First-principles data

Y2Pt4GaAl [P-3m1]; r2SCAN meta-GGA; mean Bader basin volume V_Bader of Y 14.2 Å^3; mean Bader basin volume V_Bader of Pt 24.8 Å^3; mean Bader basin volume V_Bader of Ga 14.0 Å^3; mean Bader basin volume V_Bader of Al 7.5 Å^3
Rb2CdCl3F [Immm]; r²SCAN+rVV10; mean Bader basin volume V_Bader of Rb 27.6 Å^3; mean Bader basin volume V_Bader of Cd 14.8 Å^3; mean Bader basin volume V_Bader of Cl 33.1 Å^3; mean Bader basin volume V_Bader of F 16.8 Å^3
TaPt2Cu [Pmmn]; r2SCAN meta-GGA; mean Bader basin volume V_Bader of Ta 12.1 Å^3; mean Bader basin volume V_Bader of Pt 18.1 Å^3; mean Bader basin volume V_Bader of Cu 11.0 Å^3
SrAg2Zn4 [I4/mmm, tetragonal]; r2SCAN meta-GGA; mean Bader basin volume V_Bader of Sr 18.0 Å^3; mean Bader basin volume V_Bader of Ag 20.1 Å^3; mean Bader basin volume V_Bader of Zn 17.4 Å^3
TaI2Br3 [Pmmn, orthorhombic]; r²SCAN+rVV10; mean Bader basin volume V_Bader of Ta 14.6 Å^3; mean Bader basin volume V_Bader of I 50.9 Å^3; mean Bader basin volume V_Bader of Br 40.9 Å^3
RbNaHfCl6 [P-31c, trigonal]; r²SCAN+rVV10; mean Bader basin volume V_Bader of Rb 28.9 Å^3; mean Bader basin volume V_Bader of Na 9.1 Å^3; mean Bader basin volume V_Bader of Hf 11.4 Å^3; mean Bader basin volume V_Bader of Cl 35.3 Å^3
ZnCoRhO4 [Imma, orthorhombic]; r²SCAN+U; mean Bader basin volume V_Bader of Zn 10.8 Å^3; mean Bader basin volume V_Bader of Co 7.2 Å^3; mean Bader basin volume V_Bader of Rh 11.5 Å^3; mean Bader basin volume V_Bader of O 10.5 Å^3
C14H12BBrF4O2 [P-1, triclinic]; r²SCAN+rVV10; mean Bader basin volume V_Bader of C 10.5 Å^3; mean Bader basin volume V_Bader of H 6.1 Å^3; mean Bader basin volume V_Bader of B 1.0 Å^3; mean Bader basin volume V_Bader of O 14.9 Å^3; mean Bader basin volume V_Bader of Br 24.1 Å^3; mean Bader basin volume V_Bader of F 16.1 Å^3
Sr2USe4 [Pbam, orthorhombic]; r²SCAN+rVV10; mean Bader basin volume V_Bader of Sr 19.8 Å^3; mean Bader basin volume V_Bader of U 21.1 Å^3; mean Bader basin volume V_Bader of Se 37.2 Å^3
Co2InGa [P4/mmm]; r2SCAN meta-GGA; mean Bader basin volume V_Bader of Co 12.9 Å^3; mean Bader basin volume V_Bader of In 15.9 Å^3; mean Bader basin volume V_Bader of Ga 12.3 Å^3
Y5Tc2O12 [C2/m, monoclinic]; r2SCAN meta-GGA; mean Bader basin volume V_Bader of Y 12.5 Å^3; mean Bader basin volume V_Bader of Tc 9.7 Å^3; mean Bader basin volume V_Bader of O 13.8 Å^3
Sr2Br3Cl [C2/m, monoclinic]; r²SCAN+rVV10; mean Bader basin volume V_Bader of Sr 19.3 Å^3; mean Bader basin volume V_Bader of Br 42.4 Å^3; mean Bader basin volume V_Bader of Cl 31.7 Å^3
HfAu2 [I4/mmm]; r2SCAN meta-GGA; mean Bader basin volume V_Bader of Hf 13.1 Å^3; mean Bader basin volume V_Bader of Au 21.0 Å^3
La2GaAl [P4/mmm]; r2SCAN meta-GGA; mean Bader basin volume V_Bader of La 25.1 Å^3; mean Bader basin volume V_Bader of Ga 28.9 Å^3; mean Bader basin volume V_Bader of Al 30.0 Å^3
HfZrBiP [P-6m2]; r2SCAN meta-GGA; mean Bader basin volume V_Bader of Hf 14.8 Å^3; mean Bader basin volume V_Bader of Zr 15.1 Å^3; mean Bader basin volume V_Bader of Bi 32.8 Å^3; mean Bader basin volume V_Bader of P 23.9 Å^3
BaSrRh2Sn2 [P4mm, tetragonal]; r2SCAN meta-GGA; mean Bader basin volume V_Bader of Ba 31.7 Å^3; mean Bader basin volume V_Bader of Sr 22.7 Å^3; mean Bader basin volume V_Bader of Rh 22.3 Å^3; mean Bader basin volume V_Bader of Sn 33.6 Å^3
RbLi7Ge8 [P63mc, hexagonal]; r2SCAN meta-GGA; mean Bader basin volume V_Bader of Rb 30.9 Å^3; mean Bader basin volume V_Bader of Li 4.1 Å^3; mean Bader basin volume V_Bader of Ge 34.5 Å^3
CsBe2MoF8 [R-3, rhombohedral]; r²SCAN+U; mean Bader basin volume V_Bader of Cs 36.9 Å^3; mean Bader basin volume V_Bader of Be 1.3 Å^3; mean Bader basin volume V_Bader of Mo 12.7 Å^3; mean Bader basin volume V_Bader of F 15.8 Å^3
TiMnIrGa [I-4m2, tetragonal]; r2SCAN meta-GGA; mean Bader basin volume V_Bader of Ti 9.6 Å^3; mean Bader basin volume V_Bader of Mn 12.2 Å^3; mean Bader basin volume V_Bader of Ir 22.6 Å^3; mean Bader basin volume V_Bader of Ga 13.3 Å^3
C16H28Cl2N4NiO8 [P-1, triclinic]; r²SCAN+rVV10; mean Bader basin volume V_Bader of N 11.8 Å^3; mean Bader basin volume V_Bader of H 6.1 Å^3; mean Bader basin volume V_Bader of Ni 12.0 Å^3; mean Bader basin volume V_Bader of C 8.2 Å^3; mean Bader basin volume V_Bader of O 17.4 Å^3; mean Bader basin volume V_Bader of Cl 5.5 Å^3
IrSn4 [Ccce]; r2SCAN meta-GGA; mean Bader basin volume V_Bader of Ir 23.2 Å^3; mean Bader basin volume V_Bader of Sn 23.2 Å^3
Mg2In6Bi [C2/m, monoclinic]; r2SCAN meta-GGA; mean Bader basin volume V_Bader of Mg 9.2 Å^3; mean Bader basin volume V_Bader of In 29.1 Å^3; mean Bader basin volume V_Bader of Bi 37.5 Å^3
Sr2(CN2)Cl2 [C2/m, monoclinic]; r2SCAN meta-GGA; mean Bader basin volume V_Bader of Sr 18.4 Å^3; mean Bader basin volume V_Bader of C 6.7 Å^3; mean Bader basin volume V_Bader of N 18.7 Å^3; mean Bader basin volume V_Bader of Cl 32.8 Å^3
PdCrGeO6 [P42nm, tetragonal]; r2SCAN meta-GGA; mean Bader basin volume V_Bader of Pd 10.6 Å^3; mean Bader basin volume V_Bader of Cr 6.8 Å^3; mean Bader basin volume V_Bader of Ge 6.1 Å^3; mean Bader basin volume V_Bader of O 10.8 Å^3
SrLa8Ir4 [C2/m, monoclinic]; r2SCAN meta-GGA; mean Bader basin volume V_Bader of Sr 46.6 Å^3; mean Bader basin volume V_Bader of La 33.6 Å^3; mean Bader basin volume V_Bader of Ir 37.8 Å^3
CaNbF6 [C2, monoclinic]; r2SCAN meta-GGA; mean Bader basin volume V_Bader of Ca 12.1 Å^3; mean Bader basin volume V_Bader of Nb 10.5 Å^3; mean Bader basin volume V_Bader of F 16.5 Å^3
Sc4TiAu5 [P4/mmm, tetragonal]; r2SCAN meta-GGA; mean Bader basin volume V_Bader of Sc 10.9 Å^3; mean Bader basin volume V_Bader of Ti 11.5 Å^3; mean Bader basin volume V_Bader of Au 26.9 Å^3
VMoPd4 [P4/mmm, tetragonal]; r2SCAN meta-GGA; mean Bader basin volume V_Bader of V 10.3 Å^3; mean Bader basin volume V_Bader of Mo 13.7 Å^3; mean Bader basin volume V_Bader of Pd 16.1 Å^3
Co2Ni3As2 [Ibam]; r2SCAN meta-GGA; mean Bader basin volume V_Bader of Co 10.4 Å^3; mean Bader basin volume V_Bader of Ni 10.6 Å^3; mean Bader basin volume V_Bader of As 14.3 Å^3
Hf3AuC [Pm-3m, cubic]; r2SCAN meta-GGA; mean Bader basin volume V_Bader of Hf 14.2 Å^3; mean Bader basin volume V_Bader of Au 31.2 Å^3; mean Bader basin volume V_Bader of C 13.5 Å^3
Ba6PdP [C2/m, monoclinic]; r²SCAN+rVV10; mean Bader basin volume V_Bader of Ba 54.3 Å^3; mean Bader basin volume V_Bader of Pd 47.8 Å^3; mean Bader basin volume V_Bader of P 43.7 Å^3
La2N2Te [C2/c, monoclinic]; r2SCAN meta-GGA; mean Bader basin volume V_Bader of La 21.2 Å^3; mean Bader basin volume V_Bader of N 13.7 Å^3; mean Bader basin volume V_Bader of Te 40.3 Å^3